Sn_In near the a-HfO2/a-In3GaZn2O8 interface, interface 2, depth 1.8 Å into a-In3GaZn2O8, 6 oxygen neighbors by hybrid DFT (HSE06) (remark: one site in one model; shallow levels aren't counted) => stable charge state q for any EF in the a-In3GaZn2O8 gap 1 e
gas-phase dissociative ionization e⁻ + MoCpF2 → MoF2⁺ + Cp + 2 e⁻ by CCSD(T)//ωB97X-D3(BJ) (remark: not checked against measurements; a ground state's spin is unsure) => Eth (thermochemical, 0 K) 12.51 eV
periodic bulk crystal of AlF3 (R-3c), etch reaction AlF3(s) + 3 CH3COOH(g) → Al(CH3COO)3(g) + 3 HF(g) by rev-vdW-DF2//r2SCAN+rVV10 (remark: only r2SCAN+rVV10 has a lab check's verdict) => net reaction energy per atom removed 2.60 eV
Pb-doped InP (F-43m, 3.1×10²⁰ cm⁻³, 1.56% of In sites substituted), periodically arranged neutral impurities, cell dimensions from r2SCAN+rVV10 for the undoped crystal, no spin-orbit interaction by LAK on r2SCAN geometries (remark: not checked against measurements; the conduction band edge is ill-defined) => minority-spin energy shift of the lowest split CBM component (doped minus undoped) -0.259 eV, spectral weight of the lowest minority-spin CBM-derived level 39 %, energy shift on doping of the second-lowest component of the split conduction band minimum in the minority-spin channel 0.119 eV, spectral weight of the second-lowest-energy component of the split conduction band minimum in the minority-spin channel 60 %
CdSe(100) slab (F-43m), Cd site 1.71 Å under the highest surface atom, stepped slab, 18.4 Å thick, 6.13 × 6.13 Å² cell by DFT (r2SCAN) (remark: may depend on the slab's thickness) => net Bader charge 0.76 e, d_min(Cd-Se) 2.665 Å
amorphous In-Ga-Zn-O (In:Ga:Zn = 5:1:3), O atom (bonded to 3 In at 2.03 to 2.26 Å), quenched structure 5, no defects by LAK on r2SCAN geometries (remark: such values missed their lab check; a learned potential made the glass) => ¹⁷O quadrupolar coupling constant C_Q 3.71 MHz
AuAl2 (Fm-3m), Br_i diffusion by DFT (r2SCAN) (remark: not checked against measurements; the lowest interstitial has a host atom off its site, which may take a high barrier to reach; in the undisturbed crystal it would dissolve less, bind to vacancies much more strongly and perhaps move faster; the barrier differs much at the rougher settings that chose the path; reaching this path from the most stable site may cost more) => activation barrier for 3D migration neglecting zero-point vibrational energy 0.77 eV, ZPE-corrected migration barrier for 3D diffusion 0.77 eV
unmodified HfO2(001) in the monoclinic phase, ordered monolayer of the carboxylic acid C7H5F9O2 (R-COOH → RCOO* + H*, R = 1H,1H,2H,2H-perfluorohexyl, H* on a surface anion), 3.79 × 10¹⁴ molecules/cm², 1 per cell by r2SCAN+rVV10 on rev-vdW-DF2 geometries (remark: this kind of calculation missed its lab check; such changes were mostly too negative; the surface may rebuild to a lower form; includes a rearrangement of the surface) => work function change upon coating (vacuum level shift, no band bending) -0.05 eV
surface reaction ZrI4* + AlH3* → AlH3I* + ZrI3* on an Al-terminated (110) slab of D0_23 ZrAl3 by harmonic transition-state theory on RPBE//rev-vdW-DF2 => log10 of the forward rate constant in s⁻¹ at 200 °C, per site at unit coverages 4.0, log10 of the forward rate constant in s⁻¹ at 300 °C, per site at unit coverages 5.5, log10 of the forward rate constant in s⁻¹ at 400 °C, per site at unit coverages 6.5, log10 of the reverse rate constant in s⁻¹ at 300 °C, per site at unit coverages 7.1
HfZrO4 (Pc), complex of W at the Hf position and Si at the Hf position, polar orthorhombic phase, Hf and Zr in alternate (001) planes, charge 0, spin 1, about C1 symmetry, nucleus: Zr with 7 O at 2.06 to 2.26 Å, 3.35 Å from the atom with the most spin by r2SCAN on HSE06 geometries => Voronoi spin population of the atom 0.011 electrons
gas-phase ion-pair formation e⁻ + AsCl2(OiPr) → AsCl(OiPr)⁺ + Cl⁻ + e⁻ by CCSD(T)//ωB97X-D3(BJ) (remark: not checked against measurements) => Eth (thermochemical, 0 K) 7.34 eV
Cu substituting for Ni at the Σ3 (111)[1-10] symmetric tilt boundary in fluorite NiSi2, most stable site, solute coverage of 1 atom per 0.88 nm² by DFT (r2SCAN) => nearest Si neighbor distance of the Cu solute 2.34 Å, Bader charge of the Cu solute -0.62 e, Voronoi cell volume of the Cu solute 13.8 Å^3
interstitial hydrogen in low-density amorphous InGaZnO4 (5.53 g/cm³), number of atoms: 168, sample index: 4 by DD-PBE0 + transition-state theory with r2SCAN prefactors (remark: a learned potential made the glass; the activation energy is too high, to judge by measurements; corrected for the glass's own relaxation) => base-10 logarithm of the defect diffusivity in cm²/s at 100 °C in the +1 charge state -19.7, base-10 logarithm of the defect diffusivity in cm²/s at 200 °C in the +1 charge state -15.8, base-10 logarithm of the defect diffusivity in cm²/s at 300 °C in the +1 charge state -13.2
RuTi (Pm-3m), Cl trapped at a vacancy of Ti, Cl next to 8 Ru and 5 Ti by DFT (r2SCAN) (remark: rough, from a coarse k-mesh) => trace of the relaxation volume tensor 2.1 Å^3
wurtzite ZnO with Se on 4.17% of the anion sites, stress-free, Zn48O46Se2 cell, uniform polarization reversal through the layered hexagonal structure by HSE06 on r2SCAN+rVV10 geometries (remark: not checked against measurements) => energy barrier for polarization reversal 165.9 meV per formula unit
initially bare InP(110), after adsorbing 5.4 I per nm², 1.47 nm² cell by r2SCAN+rVV10 (remark: a rebuilt layer, which a real surface needn't reach; from a provisional projection) => mean ICOHP in the starting surface of the indium–phosphorus back bonds that remain intact, surface In subsequently bonded to 1 added I -4.62 eV, avg. ICOHP (In–P back bonds, intact), after modification, surface In bound to 1 added I -4.45 eV
the reaction RhCl(CO)2* + H* → Rh(CO)2* + HCl* on Al/Rh-terminated RhAl(110) precovered with 11.9 H per nm², 1.01 nm² cell by rev-vdW-DF2 (remark: this method missed its lab check on clean surfaces' barriers; the clean surface's value is doubtful) => ΔΔE_TS (covered − clean, each vs. gas phase) 0.28 eV
Mo3Si (Pm-3n), free-standing 0.78 nm diameter [100] nanowire, 16 atoms per repeat, as Mo12Si4 by DFT (r2SCAN) (remark: magnetic here, unlike the bulk, perhaps spuriously) => density of states at the Fermi level 0.568 states/(eV atom)
Ti(CH3)Cl3···SiCl3 pre-reaction complex for gas-phase abstraction leading to Ti(CH3)Cl2 + SiCl4, spin multiplicity 2 by PW6B95-D3(BJ)//ωB97X-D3(BJ) (remark: not checked against measurements) => ΔH_298 with respect to the isolated reactants -25.1 kJ/mol
Si (Fd-3m), ordered alloy formed by replacing 1 out of every 16 Si atoms with Se, R3m Si15Se cell, zero net charge, [111] tensile loading, transverse and shear stresses relaxed by DFT (r2SCAN) (remark: the cell distorts with no load, and only one orientation of that was followed; a metastable form, as the cell has a lower one with no load) => ε_trans along [1-10] at ε_axial = +1% -0.2 %, ε_trans along [1-10] at ε_axial = +2.5% -0.5 %, ε_trans along [1-10] at ε_axial = +5% -0.9 %, ε_trans along [1-10] at ε_axial = +7.5% -1.3 %, ε_trans along [1-10] at ε_axial = +10% -1.6 %, ε_trans along [1-10] at ε_axial = +12.5% -1.8 %
reaction Ru(dmbd)(CO)3* → Ru(CH3C(CH)C(CH2)CH3)(CO)3* + H* on Ru(10-15) precovered with 11.8 H per nm², 1.69 nm² cell, dmbd: 2,3-dimethylbutadiene by optB88-vdW//rev-vdW-DF2 (remark: the same calculation in rev-vdW-DF2 missed its lab check on clean surfaces' barriers; an adsorbed state may be short-lived; it may split as it lands) => reaction barrier measured from the adsorbed reactant 0.96 eV
adsorbate-free Cu (100) facet, surface Cu atom (bonded to 8 Cu, and to F of the adsorbate; 0.1 Å above the adsorbate-free surface's top heavy atom; one of 6 alike) beside reacted SF6 (split into F3S (with no bond to the surface) and 3 × F (on Cu)), coverage 0.99 × 10¹⁴ cm⁻² by RPBE ΔSCF on r2SCAN+rVV10 geometries (remark: its lab check passed, but had no case like this; other products may be lower) => BE(Cu 2p3/2) relative to the Fermi edge with single-line experimental calibration 932.21 eV, XPS chemical shift of Cu 2p3/2 from the substrate component -0.60 eV
gaseous Ru(CH3O)F4 by ωB97M-V//ωB97X-D3(BJ) => energy of the doublet relative to the quartet 33.9 kJ/mol
SiO2 (amorphous) on MoS2 (monolayer), S vacancy (charge +1; spin moment 1 μB; 1.5 Å into the monolayer MoS2 from the interface; nearest its centre are S at 1.0 Å, Mo at 2.3 Å and S at 2.3 Å) in a stack by PBEsol on HSE06+D3(BJ) geometries (remark: atoms' shifts narrowly missed their lab check; one small model of the interface; includes a wider rearrangement of the stack; atoms move off their sites) => defect-induced initial-state S 2p core-level shift for one atom 1.0 Å from the defect center 0.33 eV, defect-induced initial-state Mo 3d core-level shift for one atom 2.3 Å from the defect center 0.39 eV, defect-induced initial-state S 2p core-level shift for one atom 2.3 Å from the defect center 0.38 eV, defect-induced initial-state Mo 3d core-level shift for one atom 2.4 Å from the defect center 0.37 eV, defect-induced initial-state S 2p core-level shift for one atom 2.5 Å from the defect center 0.41 eV, defect-induced initial-state S 2p core-level shift for one atom 3.2 Å from the defect center 0.43 eV